Computed values

According to PBEsol at r2SCAN's lattice, a boron–sulfur defect pair (B_Si–S_O) in alpha-quartz SiO2 (charge +2, C1 symmetry, local vibrational mode: the highest of 2) (remark: its lab check passed, but had no case like this) has a wave number within the harmonic approximation of 1463 cm⁻¹.
At the r²SCAN level, the •C≡Si3 defect near the Al2O3/4H-SiC(0001) interface (0.9 Å into the 4H-SiC from interface 2, the C face, (000-1), of 4H-SiC against Al2O3, total charge +1, reaction: among the atoms of C-H + H in a bond of the channel, a step that breaks C-Si, C-H and Al-H and forms C-H and C-Al) (remark: one path at one site in one model; the reactants have a lower arrangement; the products have a lower arrangement; the same calculation in HSE06 missed its lab check) shows a ΔE_rxn of 1.02 eV.
According to optB88-vdW//rev-vdW-DF2, SiF3CH3 on the Si-terminated (110) surface of Mo3Si (remark: the same calculation in rev-vdW-DF2 missed its lab check on binding energies) has a G_ads (harmonic), 10 Pa, 200 °C of 0.73 eV, a G_ads (harmonic), 10 Pa, 300 °C of 0.96 eV and a G_ads (harmonic), 10 Pa, 400 °C of 1.18 eV.
According to r2SCAN with a full core hole, an O atom (neighbours Ga at 1.89 Å (which has 4 O), Ga at 2.00 Å (3 O), In at 2.16 Å (5 O); 2.86 Å from the defect) at an O vacancy (charge 0; the missing O was bonded to 1 Ga and 2 Zn; nearest metals Ga at 1.4 Å, Zn at 1.6 Å, Zn at 2.4 Å, Zn at 3.2 Å and In at 3.5 Å) in InGaZnO4 in a low-density amorphous state at 5.24 g/cm³ (spectral broadening 1 eV, measured ZnO peak used as the energy calibration standard) (remark: not checked against measurements; a learned potential made the glass) has an O K-edge σ_abs at peak 1 of 3 of 1.11 Mb, a X-ray absorption cross-section σ at the 2nd of 3 O K-edge peaks of 0.78 Mb and an O K-edge XANES intensity at the top of peak 3 of 3 (as a cross section) of 0.71 Mb.
According to rev-vdW-DF2, the reaction Co(Me-amd)2* → Co(CH3NC(CH3)NCH2)(Me-amd)* + H* on Al/Co-terminated CoAl(110) (Me-amd: N,N'-dimethylacetamidinate) has a length of the breaking C-H bond in the transition state of 1.48 angstrom, a modulus of the imaginary harmonic frequency of the transition structure on a rigid slab of 830 cm⁻¹, a q_Bader(ads) at the TS of -1.17 e and an E_ZPE(TS) − E_ZPE(IS) of -0.16 eV.
According to rev-vdW-DF2, the ligand-dissociation step Ru(cyclo[C(CHCH3)CHCHCHCHCH])* ⟶ Ru* + cyclo[C(CHCH3)CHCHCHCHCH]* at the Ru(0001) surface (remark: this method missed its lab check) has an activation barrier relative to the adsorbed reactant of 0.36 eV.
At the PBEsol + Landauer transport level, the CsCl-type NiAl(110) / 12.1 N atoms per nm² / CsCl-type NiAl(110) junction (listed from the bottom up, close-packed rows parallel) (remark: the same calculation in r2SCAN missed its lab check on sharp joins of pure metals; an idealized interface; its magnetic state is unsure; a lower structure may exist) shows a specific resistance of the spin-up channel of 6.12 fΩ m² and a spin-down specific resistance of 6.12 fΩ m².
At the ωB97M-V/C-PCM//B3LYP-D4 level, Si–N bond cleavage in Si(OSiH3)2(NH2)-NHSiH3 (silicon oxynitride cluster model) by H2O in aqueous solution (3 additional explicit water molecules, pure water, associative mechanism) (remark: this method missed its lab check; ωB97M-V's Si-N barriers are far below those from measured etch rates) shows a Gibbs free energy barrier at 25 °C (largest rise from the reactants or any preceding minimum) of 93.7 kJ/mol and a base-10 logarithm of the per-bond Eyring rate (s⁻¹) in neat water at 25 °C of -3.6.
At the HISS level, an O vacancy near the interface of amorphous Al2O3 on amorphous InGa3Zn2O8 (2.6 Å into the amorphous InGa3Zn2O8 from interface 1, at a site bonded to 1 Ga + 2 Zn) (remark: one site in one model; shallow levels aren't counted; includes a wider rearrangement of the stack; a lower structure may be missing) shows a stable defect charge at E_F − E_V = 0, with E_V that of a-InGa3Zn2O8 of 2 e and a stable charge state at the CBM of amorphous InGa3Zn2O8 of 0.00 e.
According to r²SCAN, tetragonal (P42/nmc) ZrO2 with La on 6.25% of the cation sites and compensating vacancies on 1.56% of the O sites, with the dopants filling adjacent cation planes in turn, normal to the polar phase's b axis (stress-free, Zr30La2O63 cell) (remark: the same calculation in r2SCAN+rVV10 missed its lab check) has an energy relative to the polar o-phase (Pca2_1) of 12.3 meV per formula unit.
According to LDA on r2SCAN geometries, the coherent (10-12) twin boundary in hexagonal Cd in P63/mmc, hexagonal (after in-plane rigid-body translation from the ideal configuration) (remark: not checked against measurements) has a planar fault energy of 63.5 mJ/m².
At the DD-PBE0 on HSE06 geometries level, germanium incorporated on the nitrogen sublattice in AlN (charge +2, spin 3/2, about C3v symmetry, nucleus: N with 4 Al at 1.84 to 1.91 Å, 3.17 Å from the atom with the most spin, mean of 6 alike) shows an isotropic hyperfine parameter A_iso of ¹⁴N of 3.42 MHz, a nitrogen-14 anisotropic hyperfine parameter (A∥ − a)/2 of 1.25 MHz, a quadrupolar coupling constant C_Q for nitrogen-14 of 0.26 MHz and a spin density integrated over the atom's Voronoi cell of 0.068 electrons.
At the ωB97M-V//ωB97X-D3(BJ) level, the gas-phase dissociative electron attachment e⁻ + TaH2Cl2 → TaHCl2⁻ + H (remark: not checked against measurements; a ground state's spin is unsure) shows a thermochemical threshold at 0 K of 1.91 eV.
At the ωB97M-V//ωB97X-D3(BJ) level, gaseous VCl2I (name: dichloroiodovanadium) (remark: not checked against measurements) shows an adiabatic electron affinity EA_ad of 3.28 eV.
According to GGA-PBEsol, the band of the antisymmetric C-H stretch of CH3 bonded to C (6 modes per cell) at the reacting site after the step Si-H* + Hf(NEtMe)4 → Si-Hf(NEtMe)3* + HNEtMe on H-saturated Si(100)-2×1 (two H per dimer, one on each Si) (computational cell 1.2 nm² in area) (remark: the product may have lower forms) has an intensity-weighted mean harmonic frequency of 3028 cm⁻¹.
According to HSE, Na on C's site in 3C-SiC in F-43m has a most positive stable charge state of 3 e and a minimum stable charge state of 0.00 e.
At the r²SCAN level, polar orthorhombic (Pca21) ZrO2 with Ni on 9.38% of the cation sites and compensating vacancies on 4.69% of the O sites (zero stress, single Zr29Ni3O61 SQS, lowest-energy unconstrained switching path found, 32 f.u. reversed) (remark: not checked against measurements; its saddle is one of uniform reversal) shows a polarization reversal barrier of 16.4 meV per formula unit.
At the r2SCAN-D4//ωB97X-D3(BJ) level, the dissociative (e,2e) reaction of gas-phase Rh(O)H leading to neutral RhH and the O⁺ ion (remark: not checked against measurements) shows a thermochemical threshold at 0 K of 17.85 eV.
According to rev-vdW-DF2, the bond scission of adsorbed CH2CC that gives CHCC* and H* on copper (111) (remark: this method missed its lab check) has an activation barrier relative to the adsorbed reactant of 1.43 eV.
At the transition-state theory with Eckart tunneling on PW6B95-D3(BJ)//ωB97X-D3(BJ) level, the gas-phase silylation Pt(MeCp)(CH3)3 + Si2H6 → Pt(MeCp)(SiH3)(CH3)2 + SiH3CH3 (remark: not checked against measurements; part of the path wasn't followed, so the barrier may be higher; a far lower saddle may exist) shows a log10 k at 100 °C (high-pressure limit, k in cm³ molecule⁻¹ s⁻¹) of -38.0, a log10 k at 200 °C (high-pressure limit, k in cm³ molecule⁻¹ s⁻¹) of -33.4, a log10 k at 300 °C (high-pressure limit, k in cm³ molecule⁻¹ s⁻¹) of -30.4 and a log10 k at 400 °C (high-pressure limit, k in cm³ molecule⁻¹ s⁻¹) of -28.3.
According to GGA-PBEsol, interstitial C at the 104° (2 -3 5)/(-1 0 -1) asymmetric grain boundary in MnP-type NiSi (site ranked 76 of 147 by stability with a machine-learned interatomic potential (1 = most stable), 0.79 solute atoms/nm²) (remark: not checked against measurements; may depend on the cell's size) has an E(segregated) − E(most stable site in bulk NiSi) of -0.15 eV.
At the r²SCAN level, the 12 O atoms (those within 4 Å of the defect) at interstitial H (charge -1; as H on metal; nearest metals In at 2.0 Å, In at 2.0 Å, In at 2.3 Å, Zn at 3.0 Å and Zn at 3.0 Å) in amorphous In-Ga-Zn oxide (In:Ga:Zn = 4:2:3) (remark: not checked against measurements; a learned potential made the glass; usually not the lowest form at this charge; includes a lasting rearrangement of the glass; without the cell's charged background, about 0.2 eV higher per unit of positive charge) shows an average initial-state O 1s core-level binding energy shift relative to the same atoms in the defect-free structure of -0.16 eV.
At the optB88-vdW//r2SCAN+rVV10 level, the reaction O-H* + HfCp(OMe)3 → O-Hf(C5H5)(OMe)2* + MeOH (HfCp(OMe)3 = (cyclopentadienyl)trimethoxohafnium) on hydroxylated monoclinic ZrO2 (-111) surface with a bridging OH density of 4.5 nm⁻² (1.33 nm² of surface per supercell) (remark: not checked against measurements) shows an E(adsorbed products) − E(separated reactants) of -2.92 eV, a reaction energy from the separated reactants to the separated products of -2.39 eV and a desorption energy E_des of the gas-phase product of 0.53 eV.
At the r2SCAN-D4//ωB97X-D3(BJ) level, the protolytic elimination of HCl from MoCl5 + H2O2 to form Mo(OOH)Cl4 in the gas phase (remark: the same calculation in ωB97M-V missed its lab check on activation energies) shows an activation enthalpy ΔH‡ at 298 K for the doublet pathway from isolated reactants of -6.1 kJ/mol.